Simulation summary

Task: estimate the r2SCAN+rVV10 result for rhombohedral Ca₂SbCl in R-3m, no. 166 (remark: without LO-TO splitting).
Answer: highest-frequency Γ mode without LO–TO splitting 213 cm-1

Q: What does HSE06 give for orthorhombic Cs₂PbO₃ in Cmcm, no. 63 (remark: without LO-TO splitting)?
A: The highest-frequency Γ mode without LO–TO splitting is 597 cm-1.

Task: estimate the r2SCAN+rVV10 result for rhombohedral Sr₂SbBr in R-3m, no. 166 (remark: without LO-TO splitting).
Answer: highest-frequency Γ mode without LO–TO splitting 141 cm-1